crystal, space group, system, functional, result
As2 Cd1 Si1, P-4m2, "neutral As vacancy, periodic cell with 32 atoms", PBEsol, DOS within ~0.4 eV of E_F 0.239 states/eV per atom
intermetallic IrNi5, Amm2, "neutral Ni vacancy (site 3 of 5), periodic cell with 36 atoms", r2SCAN, DOS within ~0.4 eV of E_F 1.231 states/eV per atom; DOS spin polarization near E_F -62.18 %; net spin magnetisation per cell 26.26 μB; maximum local spin moment 0.917 μB